reaction MoF2* + H* → MoF* + HF* on the Mo(321) surface by r2SCAN+rVV10//rev-vdW-DF2 (remark: this method puts whole depositions too far uphill) -> reaction energy E_rxn, non-interacting separate adsorbates 1.70 eV
TaF5* → TaF4* + F* on the N-terminated ε-TaN(10-11) surface by optB88-vdW//rev-vdW-DF2 (remark: this method puts whole depositions too far uphill) -> reaction energy E_rxn, non-interacting separate adsorbates -1.05 eV
reaction Rh(CH3C(O)CC(CH3)O)(acac)2* → Rh(acac)2* + CH3C(O)CC(CH3)O* on Al/Rh-terminated RhAl(110), acac: acetylacetonate by optB88-vdW//rev-vdW-DF2 (remark: this method puts whole depositions too far uphill; the surface itself rearranges; close to its periodic image, so may depend on the cell's size) -> reaction energy E_rxn, non-interacting separate adsorbates 0.13 eV
TiNBr3* → TiNBr2* + Br* on N/Ti-terminated TiN(100) by optB88-vdW//rev-vdW-DF2 (remark: this method puts whole depositions too far uphill) -> reaction energy E_rxn, non-interacting separate adsorbates 0.19 eV